Calculated properties

Within AM05, CoFe (Cmmm) (remark: doubtful: it includes the strain energy of another functional's geometry) is found to have an energy relative to the CuPt-type phase of -66.44 meV per atom.

Within MACE-MPA-0 (machine-learned potential), InTi (#221) is found to have an energy relative to the CuPt-type phase of -17.94 meV per atom.